Computed values

When the reaction Ti(CH3CH(CH3)O)3* → Ti(CH3CH(CH3)O)2* + CH3CH(CH3)O* on N/Ti-terminated TiN(100) is calculated with RPBE//rev-vdW-DF2 (remark: this method puts whole depositions too far uphill), the reaction energy at infinite separation of the adsorbed species is 0.86 eV.
When the reaction HfI4 → HfI3* + I* at a full inhibitor layer of 3-hexyne (bound by hexyne → C6H9* + ½ H2; 3.2 per nm²), less one molecule per cell, on clean (0001) facet of Ru (1.57 nm² cell) is calculated with optB88-vdW//r²SCAN+rVV10 (remark: not checked against measurements; other bonds change too; the inhibitors move aside, over an unknown barrier), the reaction energy to the adsorbed products, relative to the separated reactants is -1.34 eV.
When the surface reaction MoO(CH₂CHCH₂)_ads → MoO_ads + CH₂CHCH₂_ads on Mo(110) with an O precoverage of 10.7 × 10¹⁴ atoms/cm² (1.12 nm² cell) is calculated with rev-vdW-DF2 (remark: this method puts whole depositions too far uphill; the layer rearranges into a higher form than its reference, and a lower one may exist; an adsorbed state may be short-lived; the layer has a lower arrangement that the search missed), the reaction energy at infinite separation of the adsorbed species is 0.35 eV.
When the reaction O-H* + SiMe3(NHSiMe3) → O-SiMe3* + SiMe3(NH2) (SiMe3(NHSiMe3) = hexamethyldisilazane) on amorphous SiO₂ film surface with an areal OH density of 4.1/nm² (1.45 nm² cell) is calculated with ωB97M-V//r²SCAN+rVV10 (remark: not checked against measurements; one patch of a glass that a learned potential made; the reference surface relaxed to a lower form; the slab has a lower form), the reaction energy to the adsorbed products, relative to the separated reactants is -1.49 eV, the reaction energy from the separated reactants to the separated products is -0.78 eV and the desorption energy E_des of the gas-phase product is 0.72 eV.
We ran RPBE//rev-vdW-DF2 on the reaction AlH2(hfac)* → AlH(hfac)* + H* on Rh(111) (hfac: hexafluoroacetylacetonate) (remark: this method puts whole depositions too far uphill) and found that its reaction energy at infinite separation of the adsorbed species is -0.73 eV.
We ran RPBE//rev-vdW-DF2 on the reaction SiHCl3* → SiHCl2* + Cl* on Mo/Si-terminated tetragonal MoSi2(110) (remark: not checked against measurements) and found that its reaction energy at infinite separation of the adsorbed species is -0.05 eV.
We ran r²SCAN+rVV10//rev-vdW-DF2 on the reaction Ru(EtCp)2* → Ru(EtCp)* + (EtCp)* on Ru/Si-terminated CsCl-type RuSi(110) (remark: this method puts whole depositions too far uphill) and found that its reaction energy at infinite separation of the adsorbed species is -0.92 eV.
When SiH₃N(CH₃)₂(a) → SiH₂N(CH₃)₂(a) + H(a) on the Si-terminated (111) face of TiSi₂, Strukturbericht C54 is calculated with RPBE//rev-vdW-DF2 (remark: not checked against measurements), the reaction energy at infinite separation of the adsorbed species is -0.47 eV.
We ran rev-vdW-DF2 on CCO(ads) → CO(ads) + C(ads) on Pt(111) (remark: not checked against measurements) and found that its reaction energy at infinite separation of the adsorbed species is -0.63 eV.
When the etch step (*Si)SiF3 → *SiF + SiF2(g) (SiF2 leaving) on Si(111), with one H on each top Si atom (1.15 nm² cell) is calculated with ωB97M-V//r²SCAN+rVV10 (remark: not checked against measurements), the ΔEr for forming the adsorbed products, before they desorb is 1.76 eV.
We ran RPBE//rev-vdW-DF2 on the step from cyclo[CH(O)CHCH₂CHCHCH]* and O* (initial state) to cyclo[CCH(O)CHCH₂CHCH]* and OH* (final state) on the Ir(211) facet (remark: not checked against measurements) and found that its reaction energy at infinite separation of the adsorbed species is 0.84 eV.
We ran rev-vdW-DF2//r²SCAN+rVV10 on the reaction GaCH3(g) + H* → GaH(CH3)* (insertion in a surface bond) at a surface Ga atom on GaN(0001) surface with hydrogen adatoms (H on three top atoms in four, 1.05 nm² cell) (remark: not checked against measurements; other bonds change too) and found that its overall reaction energy, from the separated reactants to the product is -1.89 eV.